Simulation summary

At the DFT-HSE06 level, a Sc dopant on a Si site in 4H-SiC (4H polytype, charge 0, spin 1/2, on the quasi-cubic site of Si, about Cs symmetry, nucleus: Si with 4 C at 1.87 to 1.88 Å, 1.87 Å from the atom with the most spin, mean of 3 alike) shows a net spin on the atom (in its Voronoi cell) of 0.001 electrons, a net s spin on the atom (in its PAW sphere) of -0.003 electrons, a net p spin on the atom (in its PAW sphere) of -0.006 electrons and a net d spin on the atom (in its PAW sphere) of 0.009 electrons.

According to r²SCAN on HSE06 geometries, a N dopant on an O site neighboring a C dopant on an O site in ferroelectric orthorhombic HfO2 (charge 0, spin 1/2, on the O site with 4 Hf at a mean 2.18 Å and the O site with 4 Hf at a mean 2.18 Å, about C1 symmetry, nucleus: C with 1 N at 1.45 Å and 4 Hf at 2.18 to 2.57 Å, part of the defect and with the most spin) (remark: the electron may be partly the host's own) has a net spin on the atom (in its Voronoi cell) of 0.547 electrons.